Simulation summary

HgCr2Se4 (mercury chromium selenide) [Fd-3m] by r2SCAN+rVV10 -> mean atomic volume 22 Å^3/atom
Rb2Pb2S3 [I213] by r2SCAN+rVV10 -> mean atomic volume 35 Å^3/atom
Lu(OH)3·H2O [P1] by r2SCAN+D4 -> mean atomic volume 8 Å^3/atom
Ba3SnS4 [R3m] by r2SCAN+rVV10 -> mean atomic volume 31 Å^3/atom
Ti2CuZn [Fm-3m] by r²SCAN -> mean atomic volume 15 Å^3/atom
Ba3BeSe4 [I-43m] by r2SCAN+rVV10 -> mean atomic volume 29 Å^3/atom
Rb2BaMo2O8 [R-3m] by r²SCAN -> mean atomic volume 18 Å^3/atom
Na3Mn4Sb4 [I4mm] by r²SCAN -> mean atomic volume 26 Å^3/atom